Calculated properties

r²SCAN gives K2AgCuF6 in No. 12 a crystal density of 4.15 g/cm³, a decomposition energy (negative if stable) of -26 meV per atom and a cohesive energy Ec of 3.62 eV per atom.
r²SCAN predicts that Cs2NiVF6 in Fm-3m has a crystal density of 5.39 g/cm³, a decomposition energy (negative if stable) of 143 meV per atom and a cohesive energy Ec of 4.39 eV per atom.
r2SCAN+D4 predicts that Hg3AlBr4 in No. 2 has a calculated band gap of 0.93 eV.
HSE06 gives RbSbF6 in No. 148 a calculated min. direct gap of 8.11 eV, a crystal density of 2.65 g/cm³ and a decomposition energy (negative if stable) of -273 meV per atom.
r2SCAN+rVV10 predicts that Zr2Te3Br in P21/m has an average volume per atom of 30.5 A^3/atom.
r²SCAN predicts that Zr4As3 in I-43d has a crystal density of 7.20 g/cm³, a cohesive energy Ec of 5.66 eV per atom and a DOS at the Fermi level of 0.62 per eV per atom.
PBEsol+U+V gives MnSO4 in No. 31 a fraction of d character at the top of the valence band in PBEsol+U+V of 10 %, an average linear-response Hubbard U of 6.70 eV and a metal–ligand Hubbard ⟨V⟩ (LR) of 1.03 eV.
rev-vdW-DF2 gives Cs2AuH2 in No. 164 a net magnetic moment μ of 0.00 μ_B/atom.